PBE predicts that a (101) slab of tetragonal LaOCl (14.2 Å film) has an EA of 2.49 eV. rev-vdW-DF2 gives a free-standing 2D crystal of rhombohedral WS2 (5 layers) (remark: doubtful) an EA of 4.14 eV. r2SCAN gives the (11-20) surface of CdZnSeTe (R3m) (8.6 Å film) an EA of 3.82 eV. HSE06@PBE gives a free-standing 2D crystal of SnMgO2 (Aem2, #39) (3 layers) an EA of 3.52 eV. HSE06+D3(BJ) predicts that Zn substituting for Mg in a sheet of MgI2 (1 in 12) has an EA of 3.27 eV. PBE gives a free-standing 2D crystal of WSSe (R3m, #160) (2 layers) (remark: doubtful) an EA of 4.57 eV. PBE+D4 gives a free-standing 2D crystal of tetragonal BiOCl (P4/nmm, #129) (2 layers) an EA of 4.77 eV. PBEsol predicts that a (11-20) slab of 2H-GaSb (6.5 Å film) has an EA of 4.49 eV. Experiment gives GaSb (zinc blende, F-43m) an electron affinity of 4.06 eV. PBE predicts that a (010) slab of Ge2BiSbTe5 (Cm, #8) (6.2 Å film) has an EA of 3.77 eV. PBE+D3(BJ) gives a free-standing 2D crystal of SnPtS2Se2 (P2/m, #10) (1 layer) an EA of 4.71 eV. revTPSS gives a free-standing 2D crystal of ordered W0.5Mo0.5Se2 (Pmma, #51) (2 layers) an EA of 3.94 eV. LDA gives a (100) slab of ordered In0.6Ga0.4As (I-4m2, #119) (4.3 Å film) an EA of 4.12 eV. PBEsol+SOC gives a sheet of Ga6Te2SSe3 (remark: doubtful) an EA of 3.77 eV. LDA predicts that the (010) surface of Sn2Sb2Se5 (Cm) (8.9 Å film) has an EA of 4.75 eV. HSE06@PBE predicts that a (11-20) slab of InGaAlP3 (P3m1, #156) (5.9 Å film) has an EA of 4.71 eV. PBEsol predicts that a (11-20) slab of CdZn2Te3 (P3m1, #156) (4.5 Å film) has an EA of 3.10 eV. r2SCAN predicts that a (100) slab of ordered Sc0.75Ga0.25N (I4/mmm, #139) (9.0 Å film) has an EA of 2.65 eV. vdW-DF-cx predicts that a sheet of PbBr2 has an EA of 3.91 eV. PBEsol predicts that a (110) slab of rutile TiO2 (P42/mnm, #136) (16.2 Å film) has an EA of 5.70 eV. Experimentally, TiO2 (rutile, P42/mnm) has an electron affinity of 3.9 eV (approximate). vdW-DF-cx predicts that a sheet of Sb2Se3 (Pnma) (2 layers) has an EA of 4.24 eV. Experimentally, Sb2Se3 (Pnma) has an electron affinity of 4.15 eV. PBE predicts that a (001) slab of GeO2 (P43212, #96) (9.1 Å film) has an EA of 6.14 eV. r2SCAN predicts that a (11-20) slab of Ga2CO (P3m1, #156) (6.7 Å film) has an EA of 5.15 eV. HSE06 predicts that a free-standing 2D crystal of BiSbTe3 (R3m, #160) (2 layers) (remark: doubtful) has an EA of 4.25 eV. AM05 predicts that a (110) slab of VNiSi (F-43m, #216) (7.7 Å film) has an EA of 4.52 eV.